DFT results

According to DFT-HSE06, an N atom (bonded to 3 Si at 1.73 to 1.86 Å; 3.0 Å from the defect's centre; 3.9 Å into the amorphous Si3N4 from the interface at the N face (000-1) of Al0.25Ga0.75N) at an N vacancy (charge +2; spin moment 1 μB; 1.8 Å into the amorphous Si3N4 from the interface at the N face (000-1) of Al0.25Ga0.75N) in a stack of Si3N4 on polar Al0.25Ga0.75N surfaces (remark: one small model of the interface) has an intrinsic-atomic-orbital (IAO) charge of N (ground state) of -1.03 e.
According to DFT-HSE06, an added N atom (bonded to 1 O at 1.36 Å and 2 Al at 1.91 to 1.99 Å; 2.4 Å into the amorphous Al2O3 from the interface) at an O vacancy with 2 N in place of 2 O beside it (charge +3; spin moment 1 μB; 1.3 Å into the amorphous Al2O3 from the interface) in a stack of a-Al2O3/a-InGaZn4O7 stack (remark: one small model of the interface; includes a wider rearrangement of the stack; atoms move off their sites) has an intrinsic-atomic-orbital (IAO) charge of N (ground state) of -0.30 e.
According to DFT-HSE06, an N atom (bonded to 1 Al at 1.86 Å and 3 Ga at 1.92 to 1.96 Å; 1.1 Å into the GaN from the interface at the N face (000-1) of GaN) in a stack of Al2SiO5 on GaN(0001) (remark: one small model of the interface) has an intrinsic-atomic-orbital (IAO) charge of N (ground state) of -0.94 e.
According to DFT-HSE06, an added N atom (bonded to 3 C at 1.52 Å; 1.1 Å into the 4H-SiC from the interface at the Si face (0001) of 4H-SiC) at a C dangling bond (backed by three C, a C on a Si site of the top layer) with N in place of the C (charge +1; spin moment 1 μB; 1.1 Å into the 4H-SiC from the interface at the Si face (0001) of 4H-SiC) in a stack of SiO2/4H-SiC stack with (0001) and (000-1) interfaces (model 4) (remark: one small model of the interface) has an intrinsic-atomic-orbital (IAO) charge of N (ground state) of 0.04 e.
At the DFT-HSE06 level, an N atom (bonded to 1 H at 1.00 Å and 3 Ga at 1.95 to 1.96 Å; bonded to the added H; 6.2 Å into the GaN from the interface at the N face (000-1) of GaN) at interstitial H (charge +1; 5.2 Å into the GaN from the interface at the N face (000-1) of GaN) in a stack of SiO2 on polar GaN surfaces (remark: one small model of the interface) shows an intrinsic-atomic-orbital (IAO) charge of N (ground state) of -0.79 e.
At the DFT-HSE06 level, an N atom (bonded to 3 Si at 1.70 to 1.73 Å; 6.1 Å from the defect's centre; 1.9 Å into the amorphous Si4O5N2 from the interface) at a Si vacancy (charge -1; spin moment 1 μB; 1.8 Å into the Si from the interface) in a stack of Si4O5N2 on Si(001) (remark: one small model of the interface) shows an intrinsic-atomic-orbital (IAO) charge of N (ground state) of -1.16 e.
According to DFT-HSE06, an N atom (bonded to 3 Si at 1.71 to 1.79 Å; 3.1 Å from the defect's centre; 3.9 Å into the amorphous Si3N4 from the interface) at an N vacancy (charge +1; 5.8 Å into the amorphous Si3N4 from the interface) in a stack of layer of SiO2 on top of Si3N4 (remark: one small model of the interface; atoms move off their sites) has an intrinsic-atomic-orbital (IAO) charge of N (ground state) of -1.12 e.
At the DFT-HSE06 level, an N atom (bonded to 4 Ga at 1.94 to 1.96 Å; 6.1 Å into the GaN from the interface at the N face (000-1) of GaN) in a stack of commensurately strained Al0.5Ga0.5N on (0001) GaN (remark: one small model of the interface; the alloy is an ordered stand-in) shows an intrinsic-atomic-orbital (IAO) charge of N (ground state) of -0.85 e.
At the DFT-HSE06 level, an N atom (bonded to 1 H at 1.02 Å and 2 Si at 1.69 to 1.71 Å; 5.0 Å into the amorphous Si3N4 from the interface) in a stack of GaN(1-100) with an overlayer of Si3N4 (remark: one small model of the interface) shows an intrinsic-atomic-orbital (IAO) charge of N (ground state) of -1.04 e.
According to DFT-HSE06, an N atom (bonded to 1 Al at 1.83 Å and 3 Ga at 1.94 to 1.96 Å; 1.1 Å into the Al0.25Ga0.75N from the interface at the N face (000-1) of Al0.25Ga0.75N) in a stack of Al0.25Ga0.75N(0001) with an overlayer of Al2O3 (remark: one small model of the interface; the glass has partly ordered) has an intrinsic-atomic-orbital (IAO) charge of N (ground state) of -0.92 e.